Calculated properties

| compound | system | theory | remark | apparent activation energy relative to the separated reactants [eV] | Ea from the adsorbed state [eV] | transition-state energy difference between the inhibited and uninhibited surfaces (inhibited − uninhibited, each at its best site) [eV] | energy change of reaction from isolated reactants to adsorbed products [eV] |
|---|---|---|---|---|---|---|---|
| non-crystalline SiO2 with 4.1 surface OH groups per square nanometer | reaction O-H* + Mo(cht)(CO)3 → O-Mo(CO)3(cht·H)* (Mo(cht)(CO)3 = tricarbonyl(cycloheptatriene)molybdenum) at a full inhibitor layer of butylphosphonic acid (bound by BuPO3H2 + OH* → PC4H10O3* + H2O; 3.4 per nm²), less one molecule per cell,, 1.45 nm² surface unit cell | r2SCAN+rVV10 | not checked against measurements; one patch of a glass that a learned potential made; the slab has a lower form | 0.59 | 1.23 | 0.54 | 0.48 |